Calculated properties

formula, space group, case, theory, surface energy [J/m²]
ZrMnGe (zirconium manganese germanide), "I4/mmm, tetragonal", "(001) face, slab thickness = 13.5 Å", DFT-PBEsol, 1.52